{"formula": "phosphorus-doped 2H-WSe2 (P63/mmc) at a doping level of 5.0×10²⁰ atoms/cm³ (1.56% Se-site substitution)", "case": "bulk layered crystal, periodic array of neutral dopants, at the undoped r2SCAN+rVV10 lattice, no spin-orbit coupling", "xc": "TASK on r2SCAN+rVV10 geometries", "remark": "not checked against measurements; the sampled k-points may miss some valleys", "Fermi level below the valence band edge [eV]": 0.237, "Fermi level below the conduction band edge [eV]": 1.561}
{"formula": "Si3Ge (P-4m2) with Ga on 4.17% of the Si sites (1.5×10²¹ cm⁻³)", "case": "ordered alloy, periodic array of neutral dopants, site beside 2 Si and 2 Ge, at the undoped r2SCAN lattice, site symmetry mm2, no spin-orbit coupling", "xc": "DFT (r2SCAN)", "remark": "not checked against measurements; another form is close in energy, and other methods may prefer it", "Fermi level below the valence band edge [eV]": 0.402, "Fermi level below the conduction band edge [eV]": 0.863}